| crystal | theory | remark | thermochemical threshold energy at 0 K [eV] |
|---|---|---|---|
| dissociative electron ionisation of isolated Lu(OH) (products: Lu⁺, OH, 2 e⁻) | PBE0-D3(BJ)//ωB97X-D3(BJ) | not checked against measurements | 11.39 |